{"compound": "AsP3", "system": "ultrathin sheet", "method": "DFT-LDA", "remark": "doubtful", "EA [eV]": 4.24}
{"compound": "Zr2TiN2", "space_group": "C2/m", "method": "r2SCAN meta-GGA", "density of states within about 0.4 eV of the Fermi energy [states/eV per atom]": 0.414}
{"compound": "monoclinic Bi2Sb2Se3Te3", "space_group": "P2/m", "method": "DFT-LDA", "remark": "without LO-TO splitting", "maximum zone-center phonon frequency (no LO-TO splitting) [1/cm]": 174}
{"compound": "triclinic VS2N3Br2", "space_group": "P-1", "system": "neutral missing Br atom (Va_Br) (1-fold site), simulation box of 32 atoms", "method": "rVV10", "net spin magnetisation per cell [μB]": 1, "maximum atom-resolved spin moment [μB]": 0.610}
{"compound": "Rb2WClBr5", "space_group": "I4mm", "method": "DFT (PBEsol)", "density of states within about 0.4 eV of the Fermi energy [states/eV per atom]": 0.780, "Hill shear modulus [GPa]": 7.34, "E_VRH [GPa]": 18.83, "elastic stiffness coefficient c11 [GPa]": 25.58, "elastic stiffness coefficient c12 [GPa]": 6.91, "elastic stiffness coefficient c13 [GPa]": 11.07}
{"compound": "HfMn2Ga5", "space_group": "C2/m", "system": "Ta substituting for Hf, 1 in 4", "method": "r2SCAN meta-GGA", "unit cell dimension a [Å]": 5.538, "b lattice parameter [Å]": 5.535, "unit cell dimension c [Å]": 8.336, "average distance from the dopant site to its 12 nearest neighbors [Å]": 2.844, "per-atom volume change ΔV/V0 [%]": -1.003}
{"compound": "V3Mo2Ru", "space_group": "P4/mmm", "system": "(110) surface, 4.3 Å film", "method": "HSE06 hybrid DFT", "remark": "doubtful: it includes the strain energy of another functional's geometry", "surface energy σ [J m-2]": 3.05}
{"compound": "tetragonal Ga8Pt5NiSr2", "space_group": "I4/mmm", "system": "near configuration", "method": "r2SCAN+rVV10", "energy change ΔE on forming the pair from isolated defects [eV]": 0.224}
{"compound": "monoclinic Ge2TeS2", "space_group": "Cc", "system": "neutral S antisite on the Te site (S_Te), 30-atom simulation cell, with respect to the elemental phases", "method": "DFT (PBEsol)", "defect formation enthalpy ΔHf [eV]": -0.52}
{"compound": "hexagonal In2Rh4LaCa (11-20)", "space_group": "P-6m2", "system": "11.3 Å slab", "method": "BEEF-vdW", "density of states within about 0.2 eV of the Fermi energy [states/eV per atom]": 0.718}
{"compound": "hexagonal Al3OsU2", "space_group": "P6_3/mmc", "method": "DFT (PBEsol)", "unit cell dimension a [Å]": 5.238, "unit cell dimension c [Å]": 8.868, "density [g cm⁻³]": 11.78, "average nearest-neighbor distance [Å]": 2.770, "average distance between Os and its 6 nearest neighbours [Å]": 2.681, "experiment": "a = 5.38, c = 8.482 Å (MgZn2 type), density = 11.65 g/cm³ (MgZn2 type (C14), X-ray density)"}
{"compound": "Ba8Bi5Te", "space_group": "I-4", "system": "neutral Te-on-Bi antisite (site 2 of 2), 28-atom cell", "method": "r2SCAN meta-GGA", "remark": "doubtful: the average over energy may be far from the value at the Fermi level itself, and can even change the other way", "density of states within about 0.4 eV of the Fermi energy [states/eV per atom]": 0.574}
{"compound": "orthorhombic Fe2GeO5", "space_group": "Cmcm", "method": "r2SCAN+rVV10", "magnetic moment per atom [μ_B/atom]": 1.25}
{"compound": "monoclinic Au8PdMg2 (001)", "space_group": "C2/m", "system": "12.4 Å slab", "method": "DFT (PBEsol)", "workfunction [eV]": 4.85}
{"compound": "tetragonal RbBC4N4", "space_group": "I4_1/a", "method": "HSE06 hybrid DFT", "calculated max. energy gap near EF [eV]": 7.918, "calculated E_gap (HOMO-LUMO) [eV]": 7.918}
{"compound": "Cu7Ag", "system": "(100) surface slab, ~7 Å thick, outermost Ag replaced by Ni", "method": "HSE06 hybrid DFT", "calculated E_gap [eV]": 0.00}